Computed values

Formula	Space group	Method	Density of states within about 0.4 eV of the Fermi level [states/eV per atom]
HfZr₄NbN₆	No. 156	rMS-RPBEl	0.335